DFT results

[PBEsol] chalcopyrite ZnGeAs2 (space group No. 122), sulfur replacing arsenic, 1 in 16 (remark: doubtful: it includes the strain energy of another functional's geometry): substitution energy E_sub = -0.1 eV
[LDA] trigonal Cd3SeTe2 (space group No. 156), phosphorus replacing selenium (site 2 of 2), 1 in 6: substitution energy E_sub = 1.8 eV
[PBEsol] monoclinic Sc5GaN6 (space group No. 12), cadmium replacing scandium (site 1 of 3), 1 in 10: substitution energy E_sub = 6.5 eV
[r²SCAN+rVV10] monoclinic Li2MnO3, phosphorus replacing oxygen (site 2 of 2), 1 in 18 (remark: doubtful: it includes the strain energy of another functional's geometry): substitution energy E_sub = 7.0 eV
[PBE+D3(BJ)] Cd2SSe (space group P-4m2), Cl substituting for S, under +3% of biaxial strain in the (001) plane, 1 in 8 (remark: doubtful: it includes the strain energy of another functional's geometry): substitution energy E_sub = 0.3 eV
[PET-OMAD-S (machine-learned potential)] triclinic Ge3Si5 (space group No. 1), gallium replacing germanium (site 1 of 3), 1 in 12: substitution energy E_sub = 0.2 eV
[PBE] cubic FeSb3 (space group No. 204), tin replacing antimony, 1 in 24 (remark: doubtful: it includes the strain energy of another functional's geometry): substitution energy E_sub = 0.4 eV
[PBEsol] rhombohedral SnSiC2 (space group No. 160), indium replacing silicon, 1 in 7 (remark: doubtful: it includes the strain energy of another functional's geometry): substitution energy E_sub = 2.4 eV
[PET-OMAD-S (machine-learned potential)] trigonal TaVC (space group No. 164), zirconium replacing vanadium, 1 in 8: substitution energy E_sub = 0.2 eV
[PET-MAD-S 1.6 (machine-learned potential)] tetragonal Ag2CuAl9 (space group No. 123), silicon replacing aluminum (site 2 of 4), 1 in 36: substitution energy E_sub = 0.7 eV
[r2SCAN] monoclinic TiSiO4 (space group No. 5), bismuth replacing titanium, 1 in 6 (remark: doubtful: it includes the strain energy of another functional's geometry): substitution energy E_sub = 8.1 eV
[LDA] rhombohedral HfZrCN (space group No. 160), sulfur replacing carbon, 1 in 7: substitution energy E_sub = -0.2 eV
[PET-OMat-S (machine-learned potential)] rock-salt NbC, molybdenum replacing niobium, 1 in 16: substitution energy E_sub = 1.3 eV
[LDA] Ga4Te3Se (space group P3m1), Br substituting for Te (site 2 of 3), 1 in 12 (remark: doubtful: it includes the strain energy of another functional's geometry): substitution energy E_sub = -0.2 eV
[PET-OMat-S (machine-learned potential)] trigonal Co2NiSi6 (space group No. 164), zinc replacing silicon (next to 4 Co), 1 in 24: substitution energy E_sub = 1.0 eV
[PBE] Pd2Si (space group Fm-3m), Au substituting for Pd, 1 in 16 (remark: doubtful: it includes the strain energy of another functional's geometry): substitution energy E_sub = 1.1 eV
[MACE-MPA-0 (machine-learned potential)] hexagonal BaScGeH (space group No. 187), lanthanum replacing barium, 1 in 8: substitution energy E_sub = -0.5 eV
[PBE] trigonal BaSr2Ti3O9 (space group No. 164), vanadium replacing titanium (site 1 of 2), 1 in 9: substitution energy E_sub = 2.3 eV
[SevenNet-l3i5+D3(BJ) (machine-learned potential)] monoclinic HfTiCl8 (space group No. 3), sulfur replacing chlorine (site 4 of 4), 1 in 24: substitution energy E_sub = 1.8 eV
[PBEsol] D03 Mg3La, zirconium replacing lanthanum, 1 in 8 (remark: doubtful): substitution energy E_sub = 1.1 eV
[PBEsol] Ba2ZrSnO6 (space group P4/mmm), N substituting for O (next to 1 Sn and 1 Zr), 1 in 24: substitution energy E_sub = 5.3 eV
[PBEsol] orthorhombic MgZnSnO4 (space group No. 74), bismuth replacing tin, 1 in 4: substitution energy E_sub = 2.9 eV
[MACE-MPA-0 (machine-learned potential)] YScF6 (space group Fm-3m), Zr substituting for Y, 1 in 4: substitution energy E_sub = 2.4 eV
[PBE+D3(BJ)] monoclinic Ga2Al3Sb5 (space group No. 8), germanium replacing antimony (site 1 of 5), 1 in 15 (remark: doubtful: it includes the strain energy of another functional's geometry): substitution energy E_sub = 0.5 eV
[LDA] rhombohedral CdZnSe2 (space group No. 160), gold replacing cadmium, 1 in 7 (remark: doubtful: it includes the strain energy of another functional's geometry): substitution energy E_sub = 2.3 eV
[PET-MAD-S 1.6 (machine-learned potential)] monoclinic Pd2Al3 (space group No. 12), silver replacing palladium, under -1.5% of biaxial strain in the (11-20) plane, 1 in 12: substitution energy E_sub = 1.9 eV
[LDA] trigonal MoWS2Se2 (space group No. 156), arsenic replacing selenium (next to 3 Mo), 1 in 8 (remark: doubtful: it includes the strain energy of another functional's geometry): substitution energy E_sub = 1.4 eV
[LAK] Mg2ZnO3 (space group P-3m1), Sb substituting for Mg, under +1.2% of biaxial strain in the (0001) plane ({111} on the underlying cubic axes), 1 in 8 (remark: doubtful: it includes the strain energy of another functional's geometry): substitution energy E_sub = 9.7 eV
[PBE+D3(BJ)] SnPtS2Se2 (space group Pm), Sb substituting for Sn, 1 in 4: substitution energy E_sub = 1.0 eV
[PET-OMat-S (machine-learned potential)] HfSnO4 (space group P-421m), Er substituting for Hf, 1 in 4: substitution energy E_sub = 2.6 eV
[AM05] zinc-blende GaN (space group No. 216), lead replacing gallium, 1 in 27 (remark: doubtful: it includes the strain energy of another functional's geometry): substitution energy E_sub = 4.5 eV
[PBE+D3(BJ)] trigonal Sb2STe2 (space group No. 156), selenium replacing sulfur (site 2 of 3), 1 in 9: substitution energy E_sub = 0.0 eV